Simulation summary

* Ti diffusion along the Σ3 (110) twist grain boundary in bcc Mo: PBEsol (remark: the same calculation in r2SCAN missed its lab check) segregation energy referenced to the solute's lowest-energy site in bulk Mo (negative values favor segregation) 0.15 eV